DFT results

Formula & Space group & Case & Method & Result \\
\hline
Ga6PAs5 & Cm & -3% biaxial strain in the (010) plane, other dimensions held & DFT (LDA) & computed smallest valence-to-conduction band gap at the same k-point 0.841 eV \\
ordered InP0.4Sb0.6 & #71 & - & DFT-r2SCAN & volume per atom 25.2 Å³ per atom \\
Mg2Cd3S2Te3 & #160 & on the lattice of Mg2Zn3S2Te3 & DFT-r2SCAN & average electron effective mass 0.21 m₀ \\
Ni2SnSb & #38 & - & PBEsol+DMFT & largest lasting magnetic moment of any d shell in the paramagnetic regime 0.036 Bohr magnetons; largest equal-time local magnetic moment of any d shell 0.957 Bohr magnetons; effective mass enhancement 1.205 \\
Co2IrNi3Ga2 & #115 & +1.5% biaxial strain in the (001) plane & r2SCAN+rVV10 & density of states within about 0.2 eV of the Fermi energy 0.606 states/eV per atom; spin polarization near E_F -52.13 %; maximum spin magnetic moment on a single atom 1.811 Bohr magnetons \\
Ba2TlPCl2 & #187 & - & GW (G0W0 from LDA) & computed E_g 1.43 eV \\
Ba2SrIn2As4 & C2/m & - & DFT-HSE06 & unit cell dimension a 16.75 Å; b 4.353 Å; lattice constant c 7.901 Å; ρ_calc 5.435 g/cc; mean nearest-neighbor separation 2.850 Å; ∠(a, c) of the conventional cell 109.0 deg \\
CuNiCo2O4 & P2/m & - & DFT-PBEsol & reflectivity at 589 nm 48.42 %; RI at 589 nm 2.893; RI at 193 nm 1.675 \\
Cs5AuO2Te & #123 & - & DFT-PBEsol & volume per atom 37.7 Å³ per atom \\
SnC9Si2 & P-4m2 & - & DFT-r2SCAN & density of states within about 0.4 eV of the Fermi energy 0.040 states/eV per atom \\
In5N2P2Sb & R3m & at 2 GPa & BEEF-vdW & volume per atom 23.3 Å³ per atom \\
B2AsP & #115 & - & MACE-MPA-0 (machine-learned potential) & bulk modulus 166 GPa \\